With r2SCAN, we obtain for a Σ5(310) cobalt grain boundary with carbon occupying interstitial position 1 a segregation energy per defect of -0.904 eV, a boundary energy γ of 0.621 J m-2, a grain-boundary free volume of 0.232 Å and a grain boundary specific resistivity of 0.8702 fΩ m².